DFT results

## hydroxylated α-Al2O3(0001), with 15.3 bridging OH per nm², surface O atom (bonded to 2 Al, and to W of the adsorbate; 0.1 Å above the adsorbate-free surface's top heavy atom) beside the adsorbed product of the step O-H* + O-WCl4* → (O)2WCl3* + HCl (earlier: WCl5 binds at O-H and loses Cl as HCl), coverage 0.73 per nm²
HSE06 ΔSCF on r2SCAN+rVV10 geometries results
remark: its lab check passed, but had no case like this; the product may have lower forms; less sure, as electrons probably drifted into a level that the hole pulls down
O 1s core ionization energy (relative to the vacuum level of the surface with no adsorbate, calibrated using one experimental peak): 534.95 eV
O 1s core-level shift with respect to the substrate line: 0.79 eV